Calculations on Ti3NbNi12 in P4/mmm with r²SCAN yield an absorption of a small sphere in water (400 to 700 nm) of 6.9 μm²/μm³ and an absorption of a small sphere in water (700 to 1350 nm) of 1.6 μm²/μm³.

Calculations on Cu3Se4 in C2/m, #12 with r²SCAN yield an absorption of a small sphere in water (400 to 700 nm) of 32 μm²/μm³ and an absorption of a small sphere in water (700 to 1350 nm) of 6.0 μm²/μm³.